crystal	case	theory	remark	Et − Ev (+1/0), 4H-SiC [eV]	Et − Ev (0/-1), 4H-SiC [eV]
an O vacancy with added 2 H near the interface of SiO2 on the polar faces of 4H-SiC (model 3)	0.8 Å into the amorphous SiO2 from interface 1, the Si face, (0001), of 4H-SiC against SiO2	r2SCAN	one site in one model; one charge is only metastable; the same calculation in HSE06 missed its lab check	-0.09	2.97